Computed values

Compound	Space group	Method	Remark	Energy of mixing from BaTiSn2O6 and SrTiSn2O6 in the P4mm structure [meV/atom]
BaSrTi2Sn4O12	I4mm	r²SCAN	doubtful: the cell and its end members may not have kept one structure	1.953